Simulation summary

[DFT (r2SCAN)] MgScGaS4 [Imma], on the lattice of MgScInS4: computed band gap = 0.78 eV